Calculated properties

According to r2SCAN, a (100)-oriented SrAg4Ge2 surface (Cmmm) (d_slab = 6.6 Å) has a mean distance to the nearest neighbour of 2.679 Å, a distance between the film's outermost nuclei of 4.833 Å and a shortest distance between two atoms of 2.453 Å. According to r2SCAN, a (110)-oriented Hf3RuZn2 surface (P4/mmm) (d_slab = 9.1 Å) has a mean distance to the nearest neighbour of 2.752 Å, a distance between the film's outermost nuclei of 7.044 Å and a shortest distance between two atoms of 2.625 Å. At the r2SCAN level, a (111)-oriented Sc6Sn2N surface (Fm-3m) (d_slab = 5.1 Å) shows a mean distance to the nearest neighbour of 2.423 Å, a distance between the film's outermost nuclei of 2.679 Å and a shortest distance between two atoms of 2.207 Å. At the r2SCAN level, a (11-20)-oriented Zr2TiVN4 surface (R3m) (d_slab = 4.6 Å) shows a mean distance to the nearest neighbour of 2.040 Å, a distance between the film's outermost nuclei of 3.157 Å and a shortest distance between two atoms of 1.877 Å. At the PBEsol level, a (100)-oriented Pr2CuO4 surface (I4/mmm) (d_slab = 7.8 Å) shows a mean distance to the nearest neighbour of 2.099 Å, a distance between the film's outermost nuclei of 6.051 Å and a shortest distance between two atoms of 1.886 Å. At the r2SCAN level, the (010) surface of BaCuCrTe3 (P21/m) (10.5 Å film) shows a mean distance to the nearest neighbour of 2.733 Å, a distance between the film's outermost nuclei of 9.416 Å and a shortest distance between two atoms of 2.508 Å. According to r2SCAN, the (11-20) surface of Ta3NbC2N2 (P-6m2) (7.4 Å film) has a mean distance to the nearest neighbour of 2.123 Å, a distance between the film's outermost nuclei of 5.975 Å and a shortest distance between two atoms of 2.023 Å. According to r2SCAN, a (110)-oriented rock-salt PbS surface (d_slab = 12.5 Å) has a mean distance to the nearest neighbour of 2.760 Å, a distance between the film's outermost nuclei of 10.78 Å and a shortest distance between two atoms of 2.745 Å. According to PBEsol, a (100) surface slab of Pt4In (roughly 9 Å in thickness, a {310} face of the cubic parent, outermost platinum substituted with palladium) has a mean distance to the nearest neighbour of 2.694 Å, a height between the outermost atoms of 8.290 Å and a distance from a replaced site to the nearest atom of the rest of the film of 2.641 Å. According to r2SCAN, a (101)-oriented Ca2Rh surface (I4/mcm) (d_slab = 11.5 Å) has a mean distance to the nearest neighbour of 2.836 Å, a distance between the film's outermost nuclei of 10.08 Å and a shortest distance between two atoms of 2.687 Å. At the r2SCAN level, the (001) surface of Zr2NiCu (P21/m) (17.8 Å film) shows a mean distance to the nearest neighbour of 2.577 Å, a distance between the film's outermost nuclei of 16.60 Å and a shortest distance between two atoms of 2.461 Å. At the r2SCAN level, a (001)-oriented Pt6AuCu5 surface (Immm) (d_slab = 11.6 Å) shows a mean distance to the nearest neighbour of 2.612 Å, a distance between the film's outermost nuclei of 9.786 Å and a shortest distance between two atoms of 2.567 Å. At the HSE06 level, a (001)-oriented BaCdO2 surface (Pnma) (d_slab = 17.9 Å) shows a mean distance to the nearest neighbour of 2.301 Å, a distance between the film's outermost nuclei of 16.87 Å and a shortest distance between two atoms of 2.081 Å. At the r2SCAN level, a (11-20)-oriented Co4NiCu2 surface (R3m) (d_slab = 3.7 Å) shows a mean distance to the nearest neighbour of 2.335 Å, a distance between the film's outermost nuclei of 2.437 Å and a shortest distance between two atoms of 2.198 Å. According to r2SCAN, a (001)-oriented Pt8In surface (I4/mmm) (d_slab = 5.9 Å) has a mean distance to the nearest neighbour of 2.743 Å, a distance between the film's outermost nuclei of 4.490 Å and a shortest distance between two atoms of 2.719 Å. At the HSE06 level, a (110)-oriented PbCO2Cl surface (C2/m) (d_slab = 8.3 Å) shows a mean distance to the nearest neighbour of 1.768 Å, a distance between the film's outermost nuclei of 6.852 Å and a shortest distance between two atoms of 1.242 Å. At the r2SCAN level, a (100)-oriented Nb5W2 surface (I4/mmm) (d_slab = 8.0 Å) shows a mean distance to the nearest neighbour of 2.705 Å, a distance between the film's outermost nuclei of 6.453 Å and a shortest distance between two atoms of 2.591 Å. According to HSE06, a (010)-oriented VGaO3 surface (Cmcm) (d_slab = 12.1 Å) (remark: not the ground state) has a mean distance to the nearest neighbour of 1.867 Å, a distance between the film's outermost nuclei of 10.29 Å and a shortest distance between two atoms of 1.823 Å. According to HSE06, a (001)-oriented AuInTe2 surface (I-42m) (d_slab = 6.9 Å) has a mean distance to the nearest neighbour of 2.640 Å, a distance between the film's outermost nuclei of 3.969 Å and a shortest distance between two atoms of 2.568 Å. According to r2SCAN, a (11-20)-oriented MgZn2N2 surface (P-3m1) (d_slab = 5.0 Å) has a mean distance to the nearest neighbour of 2.036 Å, a distance between the film's outermost nuclei of 3.387 Å and a shortest distance between two atoms of 1.958 Å. At the r2SCAN level, a (001)-oriented TiAl2 surface (Pmmn) (d_slab = 8.4 Å) shows a mean distance to the nearest neighbour of 2.821 Å, a distance between the film's outermost nuclei of 7.163 Å and a shortest distance between two atoms of 2.818 Å. At the r2SCAN level, a (100)-oriented Nb6NiCu surface (I4/mmm) (d_slab = 9.3 Å) shows a mean distance to the nearest neighbour of 2.660 Å, a distance between the film's outermost nuclei of 7.069 Å and a shortest distance between two atoms of 2.514 Å. At the HSE06 level, the (010) surface of Pb3CdSeTe3 (Amm2) (22.0 Å film) (remark: doubtful: the cell's symmetry or starting geometry may have kept it from a lower structure) shows a mean distance to the nearest neighbour of 2.955 Å. According to PBEsol, a (11-20)-oriented ordered CaAuP0.5Sb0.5 surface (P3m1) (d_slab = 8.9 Å) has a mean distance to the nearest neighbour of 2.652 Å, a distance between the film's outermost nuclei of 8.099 Å and a shortest distance between two atoms of 2.430 Å. At the PBEsol level, a (110) surface slab of PtSi (~8 Å thick, outermost Si replaced by Al) shows a mean distance to the nearest neighbour of 2.361 Å, a height between the outermost atoms of 6.792 Å and a distance from a replaced site to the nearest atom of the rest of the film of 2.377 Å. According to r2SCAN, a (010)-oriented IrSbAs surface (P21/c) (d_slab = 9.5 Å) has a mean distance to the nearest neighbour of 2.470 Å, a distance between the film's outermost nuclei of 8.219 Å and a shortest distance between two atoms of 2.333 Å. According to r2SCAN, the (11-20) surface of BaSrPt2Ga2 (P-3m1) (10.9 Å film) has a mean distance to the nearest neighbour of 2.750 Å, a distance between the film's outermost nuclei of 9.114 Å and a shortest distance between two atoms of 2.394 Å. According to r2SCAN, a (100)-oriented LaNiCuSi2 surface (I-4m2) (d_slab = 8.2 Å) has a mean distance to the nearest neighbour of 2.447 Å, a distance between the film's outermost nuclei of 6.364 Å and a shortest distance between two atoms of 2.270 Å. According to PBEsol, a (110)-oriented BaLa8Ir4 surface (C2/m) (d_slab = 12.3 Å) has a mean distance to the nearest neighbour of 2.799 Å, a distance between the film's outermost nuclei of 11.37 Å and a shortest distance between two atoms of 2.606 Å. According to HSE06, the (010) surface of Ba2CoB2O6 (C2/m) (7.9 Å film) (remark: not the ground state) has a mean distance to the nearest neighbour of 1.646 Å, a distance between the film's outermost nuclei of 7.644 Å and a shortest distance between two atoms of 1.345 Å. At the r2SCAN level, a (100)-oriented CaNiRuGe2 surface (I-4m2) (d_slab = 4.0 Å) shows a mean distance to the nearest neighbour of 2.440 Å, a distance between the film's outermost nuclei of 2.591 Å and a shortest distance between two atoms of 2.293 Å. At the r2SCAN+rVV10 level, a freestanding sheet of Ge2Sb2Se5 (P-3m1) (number of layers: 1) shows a mean distance to the nearest neighbour of 2.788 Å, a height between the outermost atoms of 13.34 Å and a lattice constant a of 3.989 Å.